First-principles data

Q: What does DFT (r2SCAN) give for K2Zn2O3 [P21/c, No. 14]?
A: The net moment is 0.00 μB/atom.